HSE06 on r2SCAN geometries run on amorphous InGaZnO4, Ga atom (neighbours O at 1.80, 1.83 and 1.84 Å; H at 1.66 Å; nearest metal Zn at 2.91 Å; 1.66 Å from the defect) at an O vacancy holding one H (charge +1; as H on metal; the missing O was bonded to 1 In, 1 Ga and 1 Zn; nearest metals Ga at 2.0 Å, Zn at 2.0 Å, In at 2.5 Å, Zn at 3.2 Å and In at 3.4 Å) (remark: such values missed their lab check; a learned potential made the glass) finished: nuclear quadrupole coupling constant C_Q of ⁷¹Ga = 13.7 MHz, quadrupole asymmetry parameter η = 0.62